Task: estimate the r2SCAN+rVV10 result for the band of the antisymmetric deformation of CH3 bonded to C (mixed with the scissor of CH2 bonded to C and Ru; C-C stretch of C bonded to three C and Ru; 6 modes per cell) at the reacting site after the step Ru(dmbd)(CO)3 → Ru(dmbd)(CO)2* + CO (dmbd = 2,3-dimethylbutadiene) on hydroxylated (0001) surface of α-Al2O3 at a bridging OH coverage of 15.3 nm⁻² (1.4 nm² cell) (remark: the product may have lower forms).
Answer: band composition (share of the assigned motion) 57 %

Q: What does r2SCAN+rVV10 give for the band of the bend of CH bonded to two C and Ru (mixed with the C-C stretch of CH bonded to two C and Ru; the 3rd highest in wavenumber of 5 such; 3 modes per cell) at the reacting site after the step Si-H* + Ru(EtCp)(dmpd) → Si-Ru(EtCp)* + Hdmpd (dmpd = 2,4-dimethylpentadienyl) on dimerized Si(100) slab (2×1 reconstruction, one terminal H per dimer atom) (1.2 nm² cell) (remark: the product may have lower forms)?
A: The band composition (share of the assigned motion) is 58 %.

Task: estimate the r2SCAN+rVV10 result for the band of the bend of OH bonded to B (mixed with the B-O stretch of OH bonded to B; the 2nd highest in wavenumber of 3 such; one mode per cell) at the reacting site before the step B-O-H* + Hf(NMe2)4 → B-O-Hf(NMe2)3* + HNMe2 (earlier: BCl3 binds at O-H and loses Cl as HCl, then H2O replaces the grafted group's Cl with OH, releasing HCl (twice)) on α-cristobalite SiO2(101) with 4.9 single silanols per nm² (1.6 nm² cell).
Answer: band composition (share of the assigned motion) 64 %